rhombohedral YSc2In2N5 [R3m], neutral N vacancy (V_N) (next to 3 In and 3 Sc), 30-atom supercell by PBE → mean outward shift of the defect site's first shell of neighbours 0.065 Å, largest shift of a host atom 0.152 Å
orthorhombic NbWS4 [Pmmn], neutral W vacancy (V_W), 24-atom supercell by PBE+D3(BJ) → mean outward shift of the defect site's first shell of neighbours 0.068 Å, largest shift of a host atom 0.122 Å
hexagonal WSiC2 [P63mc], neutral antisite Si on the C sublattice (Si_C) (3-fold site), 32-atom supercell by PBE → mean outward shift of the defect site's first shell of neighbours 0.217 Å, largest shift of a host atom 0.454 Å
tetragonal Ag6ZnIn [P4/mmm], neutral In vacancy (V_In), 32-atom supercell by PBE → mean outward shift of the defect site's first shell of neighbours -0.055 Å, largest shift of a host atom 0.086 Å
orthorhombic Tl5RbCl5Br [Pmmm], neutral antisite Br on the Cl sublattice (Br_Cl) (site 1 of 3), 24-atom supercell by PBE → mean outward shift of the defect site's first shell of neighbours 0.066 Å, largest shift of a host atom 0.067 Å
tetragonal MnCoB2 [I-4m2], neutral Mn vacancy (V_Mn), 32-atom supercell by PBEsol → mean outward shift of the defect site's first shell of neighbours -0.019 Å, largest shift of a host atom 0.089 Å
trigonal Ga3Al5As4Sb4 [P3m1], neutral antisite As on the Al sublattice (As_Al) (site 2 of 5), 48-atom supercell by PBEsol → mean outward shift of the defect site's first shell of neighbours 0.106 Å, largest shift of a host atom 0.188 Å
cubic Lu2O3 (lutetium oxide) [Ia-3], neutral O vacancy (V_O), 40-atom supercell by PBEsol → mean outward shift of the defect site's first shell of neighbours 0.035 Å, largest shift of a host atom 0.061 Å